Computed values

In the lab, Co0.5Ni0.5 (alloy, Fm-3m) shows a saturation moment per atom of 1.14 μB. Calculations on CoNi [P6̄m2] with LDA yield a net spin moment of 1.1 μB per atom.
With r²SCAN, we obtain for ScPtIn₂(001) [Cmcm] (slab thickness = 11.4 Å) a work function φ of 4.0 eV.
Calculations on ordered ZnAl₀.₅In₀.₅NO [Pc] with mBEEF yield a mh* (harmonic average over directions) of 0.665 m0 and a median optical transition energy of 7.710 eV.
When ZrV2O7 (Pa-3) is measured, the optical gap is 2.05 eV (ceramic, 298 K, UV-vis absorption). With DD-PBE0, we obtain for cubic ZrV₂O₇ [Pa3̄] a calculated largest gap near EF of 4.890 eV and a calculated energy gap between occupied and unoccupied states of 4.890 eV.
Calculations on ScV₂Ga₄(101) [I4/mmm] (slab thickness = 16.0 Å) with PBEsol yield a work function φ of 4.7 eV.
Calculations on NbW₆Mo [Cmmm] with r²SCAN yield a DOS within ~0.4 eV of EF of 0.391 states/eV per atom.
With HSE06, we obtain for an In_Ti center in ordered SrHf₀.₅Ti₀.₅O₃ [C2/m] (substituted fraction x = 1/4) a substitution energy of 8.3 eV.
Calculations on a neutral Sb interstitial in Sr2Sb2O2S3 [C2/m] (27-atom cell) with TASK yield a total spin magnetic moment of the cell of 1 Bohr magnetons and a highest spin magnetic moment among all atomic sites of 0.168 Bohr magnetons.
With r²SCAN, we obtain for a S_N center in Ga₇N₃As₄ [R3] (substituted fraction x = 1/6) a calculated largest gap near EF of 0.648 eV and a calculated energy gap between occupied and unoccupied states of 0.000 eV.
With LDA, we obtain for ordered Mg₀.₂₅Cd₀.₇₅Se₀.₂₅Te₀.₇₅(112̄0) [P3m1] (slab thickness = 6.8 Å) an ionization potential (IP) of 5.7 eV.
With PBEsol, we obtain for ZrIrAs(112̄0) [P6̄m2] (slab thickness = 6.5 Å) a surface energy γ of 1.9 J m⁻².
With rev-vdW-DF2, we obtain for a free-standing 2D crystal of HfZrTaSe₆ [R3] (number of layers: 2) a work function φ of 5.2 eV.